Calculated properties

compound, space group, case, method, remark, result
PbSiC2, "R3m, no. 160", -, PBEsol, -, E_form 0.8 eV per atom
ZrRuSi2, "Pmc21, no. 26", "(010) surface plane, 21.2 Å thick film", PBEsol, -, E_vac − E_F 3.0 eV
ZnTe (zinc telluride), -, "(10-10) film, thickness of about 7 Å, with substitution of the outermost Te by S", HSE06@PBE, -, "computed direct gap E_g,dir 2.750 eV"
InAlNSb, "P3m1, no. 156", "neutral point defect V_Al, 36-atom supercell, referenced to the pure elements", PBE, doubtful: it includes the strain energy of another functional's geometry, energy of formation 0.6 eV
ReRu, "P-3m1, no. 164", "(10-10) surface plane, 4.8 Å thick film", PBE, -, surface energy 2.9 J m-2
NaN3, C2/m, "(100) surface, 11.8 Å film", HSE06@PBE, -, EA 0.9 eV
TaNb2N3, P-6m2, "neutral N vacancy (next to 6 Nb), 24-atom cell", PBEsol, -, average nearest-neighbor outward relaxation at the defect site 0.012 Å; largest displacement of a host atom 0.014 Å
FeCoSi4, "R-3m, no. 166", "(11-20) surface plane, 7.5 Å thick film", PBEsol, doubtful, surface energy 1.9 J m-2
Na4MnFeCl8, "P2/m, no. 10", -, HSE06, doubtful, computed largest gap near E_F 4.048 eV
ordered AsSbSe0.5Te2.5, -, sheet, PBEsol, -, unit-cell edge length a 4.072 Å; lattice parameter b 7.081 Å; average nearest-neighbor distance ⟨d_NN⟩ 2.820 Å; thickness t measured between outermost atomic centres 7.215 Å; average distance between Te and its 3 nearest neighbours 2.928 Å
ordered SrZr0.5Ti0.5O3, "I4/m, no. 87", "(100) surface plane, 11.2 Å thick film", PBE, -, E_vac − E_VBM 6.1 eV
CoIr2Ni5Si8, "Pm, no. 6", -, MACE-MPA-0 (machine-learned potential), -, bulk modulus K 170 GPa